With r2SCAN+rVV10, we obtain for LiBeSb (P63mc) a calculated band gap of 1.1 eV.
Calculations on Ir2MnSn (Fm-3m) with r2SCAN yield a formation energy of -0.3 eV per atom.
With DD-r2SCANH with spin-orbit coupling, we obtain for Cs1 H3 Pd1 (Immm) an excess of the least direct gap over the band gap by DD-r2SCANH of 0.14 eV.
With r2SCAN+rVV10, we obtain for Bi2O4F (C2/c) a net magnetic moment of 0.0 μB per atom.
Calculations on NaAgSb2 (Pna21) (temperature: 900, carriers: electrons, doping: 19) with r2SCAN yield a longitudinal modulus, as AMSET was given it of 67 GPa.
Calculations on the (001) surface of HgPdPt2S4 (P42/mmc) with r2SCAN yield a surface energy of 0.4 J/m².
With HSE06, we obtain for Be1 S1 (P63mc) (temperature: 300) a lattice thermal conductivity in its best direction at 300 K by the Boltzmann equation in HSE06 of 132.57 W/(m K), a mean lattice thermal conductivity with one isotope of each element at 300 K by the Boltzmann equation in HSE06 of 132.99 W/(m K), a share of the heat-carrying phonons' scattering that is by four-phonon collisions at 300 K by the Boltzmann equation in HSE06 of 4.6 %, a free path beyond which half of the heat is carried at 300 K by the Boltzmann equation in HSE06 of 205.8 nm, a lattice thermal conductivity along a at 300 K by the Boltzmann equation in HSE06 of 132.57 W/(m K) and a lattice thermal conductivity along b at 300 K by the Boltzmann equation in HSE06 of 132.57 W/(m K).
Calculations on YCoB4 (Pbam) with r2SCAN yield a mean linear thermal expansion at 300 K in the full quasi-harmonic approximation by r2SCAN of 6.9 10⁻⁶/K and a share of the positive part of the expansion at 300 K that modes with a negative Grüneisen parameter cancel, by r2SCAN of 0.00 %.
Calculations on delafossite AgScO2 (R-3m) (wavelength: 193) with HSE06 with independent particles, at long wavelengths yield a long-wave refractive index by independent particles on HSE06's bands of 2.13 and a long-wave birefringence by independent particles on HSE06's bands of 0.095.
With HSEsol, we obtain for Dy2 Li1 Nb1 O6 (R3) (remark: 4f moments left out) a net magnetic moment of 0.0 μB per atom.
With r2SCAN, we obtain for Al2 La8 Lu1 O24 Sc5 (P-1) a formation energy of -3.7 eV per atom.
Calculations on Al1 C3 Ti2 V2 (P63/mmc) with r2SCAN yield a shear modulus of 164 GPa and a Young's modulus of 390 GPa.
Calculations on Cu2 O4 Sr1 (I41/a) with r2SCANh, of the electrons alone, at long wavelengths yield a birefringence of 0.649 and a refractive index of 2.580.
With r2SCAN+rVV10, we obtain for Cl2 K1 Na1 (R-3m) a calculated band gap of 5.8 eV.
With r2SCAN, we obtain for Ag2 Cd1 Ge1 O4 (I-4) a volume of 14 Å³ per atom.
With r2SCAN, we obtain for Ga1 In2 Ni3 (P6/mmm) a resistivity at 300 K of a square wire 8 nm wide in r2SCAN of 7.9 μΩ cm.
With HSE06, we obtain for F6 N1 O1 P1 (P-1) a calculated band gap of 4.9 eV.
With r2SCAN, we obtain for Be1 Mg1 S2 (P41212) a bulk modulus of 68 GPa.
With r2SCAN+rVV10, we obtain for KTlIn2Se4 (I422) a shear modulus of 17 GPa and a Young's modulus of 43 GPa.
Calculations on Al1 B1 Mn1 O4 (Pnma) with r2SCAN+U yield a net magnetic moment of 0.0 μB per atom.
Calculations on Si1 Sn1 Te6 Y2 (Cmc21) with HSE06 yield a calculated band gap of 1.3 eV.
With r2SCAN, we obtain for NbGe (Cmcm) a bulk modulus of 163 GPa.
With r2SCAN, Reuss's bound at 300 K, we obtain for C1 Ta3 V3 (I41/amd) a Reuss bulk modulus at 300 K by r2SCAN of 190.8 GPa.
With r2SCAN, we obtain for As2 Sn1 (Pnnm) a bulk modulus of 58 GPa.